crystal  space group  theory  volume [Å³/atom]
SrUO4 (strontium uranate)  #65  r²SCAN  16.4
actinium germanide AcGe2  #191  r²SCAN  26.4
NaSiB3O7  P21  r2SCAN+rVV10  9.1
Nb2Mo2MnBeAlSi  #127  r²SCAN  14.4